compound	symmetry	system	theory	remark	result
Si<sub>36</sub>O<sub>75</sub>H<sub>6</sub> model of amorphous SiO<sub>2</sub> with a 1:6 OH-to-Si ratio	-	one HF molecule	r2SCAN+rVV10	not checked against measurements; the glass is a bond-switching model; in some cells a lower path may be missing	barrier to permeation (highest point of the easiest path through the glass, relative to the free gas, median over 5 cells) -0.04 eV; barrier to permeation with zero-point energy (highest point of the easiest path through the glass, relative to the free gas, median over 5 cells) 0.04 eV; barrier to diffusion (highest point of the easiest path through the glass, relative to the lowest site, median over 5 cells) 0.63 eV; barrier to diffusion with zero-point energy (highest point of the easiest path through the glass, relative to the lowest site, median over 5 cells) 0.64 eV
clean amorphous Al<sub>2</sub>O<sub>3</sub>	-	bis(ethylcyclopentadienyl)ruthenium adsorbed, cell footprint 1.11 nm²	r2SCAN+rVV10	includes a rearrangement of the surface; one patch of a glass that a learned potential made	shortest distance from the molecule's C to the surface's Al 2.55 Å; net Bader charge of the adsorbed molecule 0.08 e
wurtzite AlN	P63mc	vacancy of N, net spin 1 μB at charge +2 and 0 μB at charge +1	HISS	such values missed their lab check	vertical emission energy if radiative (electron capture at charge +2) 3.82 eV; vertical photoionization energy (electron release from charge +1) 6.33 eV; vertical emission energy if radiative (hole capture at charge +1) 0.29 eV; vertical photoionization energy (hole release from charge +2) 2.80 eV
beta-Si<sub>3</sub>N<sub>4</sub>	-	(O<sub>N</sub>–Mg<sub>Si</sub>) defect complex, most stable geometry for each charge state	r²SCAN	the supercell may bias an open shell's anisotropy; not checked against measurements	slope of the formation energy with tensile biaxial strain in the (001) plane (charge 0) -223 meV/%; slope of the formation energy with tensile strain under uniaxial stress along [100] (charge 0, minimum over orientations) -79 meV/%; slope of the formation energy with tensile strain under uniaxial stress along [100] (charge 0, maximum over orientations) -52 meV/%
C54-TiSi<sub>2</sub>(111) surface step SiH<sub>4</sub>(a) → SiH<sub>3</sub>(a) + H(a) (Si-terminated, 3.7 N(CH<sub>3</sub>)<sub>2</sub>/nm² preadsorbed)	-	1.36 nm² of surface per periodic cell	optB88-vdW//rev-vdW-DF2	not checked against measurements; an adsorbed state may be short-lived; it may split as it lands	reaction energy (each species adsorbed separately) -0.20 eV
Ir(111)-(2×2) with 0.25 ML of O in fcc sites	-	surface Ir atom (bonded to 9 Ir, and to Ta of the adsorbate; 1.2 Å below the adsorbate-free surface's top heavy atom) beside reacted TaCl5 (split into Cl4Ta (on Ir and O) and Cl (on Ir)), coverage 0.98 × 10¹⁴ cm⁻²	r2SCAN on r2SCAN+rVV10 geometries	other products may be lower	Bader charge of Ir (ground state) -0.29 e; Bader charge of Ir (with the core hole, counting its charge) -0.42 e
c-Si	-	point defect Sc<sub>Si</sub>, overall spin moment 0 μB when the defect charge is +1, 1 μB when it is 0, metastable arrangement when it is +1	HSE	a lower electronic state was found; one charge would lose its carrier to a band; one vibration describes it poorly; such values missed their lab check	Huang Rhys factor (charge +1, from the geometry of charge 0) 15; effective phonon energy (charge +1, along the +1/0 configuration coordinate) 13 meV; Huang Rhys factor (charge 0, from the geometry of charge +1) 20; effective phonon energy (charge 0, along the +1/0 configuration coordinate) 11 meV; emission width at 0 K (electron capture at charge +1) 0.07 eV
H/Si(111)	-	reaction H* + H* → H2(g) (recombinative desorption) at two neighbouring top atoms (Ge-H and Ge-H), cell cross-section 1.15 nm² parallel to the surface	r2SCAN+rVV10	not checked against measurements	reaction energy (to the separated products) 1.77 eV; reaction energy (to the adsorbed products, before desorption) 1.73 eV; desorption energy of the gaseous product 0.04 eV
InGaZnO4	P2/m	vacancy of Ga next to a vacancy of O, with its cations ordered, on the O site with 2 Ga + 2 Zn neighbours at a mean 1.99 Å, net spin 1 μB at charge 0 and 0 μB at charge -1	DD-r2SCAN	such barriers missed their lab check, and real ones can be far lower	classical capture barrier from the configuration-coordinate curves (electron capture at charge 0) 0.17 eV; Marcus capture barrier (electron capture at charge 0) 0.25 eV; Marcus capture barrier (hole capture at charge -1) 0.07 eV
hexagonal ZrCuGa	P6<sub>3</sub>/mmc, no. 194	-	LAK	not checked against measurements; the lattice has imaginary phonons at 295 K in one or more functionals	Fermi surface area summed over both spins 28.4 Å⁻²; mean Fermi velocity 4.61 ×10⁵ m/s; density of states at the Fermi level 0.736 states/(eV atom)
amorphous indium-gallium oxide (1:1 In:Ga)	-	O atom (bonded to 1 In and 2 Ga; 3.09 Å from the defect) at interstitial H (charge +1; as a hydroxyl; nearest metals Ga at 2.4 Å, In at 2.7 Å, Ga at 2.8 Å, In at 2.9 Å and In at 3.1 Å)	r²SCAN	such values missed their lab check; a learned potential made the glass; includes a lasting rearrangement of the glass	quadrupole coupling C_Q of ¹⁷O 5.55 MHz; field-gradient asymmetry η 0.58
gas-phase ion-pair formation e⁻ + CuCp(C2H4) → CuCp⁻ + C2H4⁺ + e⁻	-	-	B2GP-PLYP-D3(BJ)//ωB97X-D3(BJ)	not checked against measurements; a structure keeps a stray imaginary mode	thermochemical threshold energy at 0 K 11.38 eV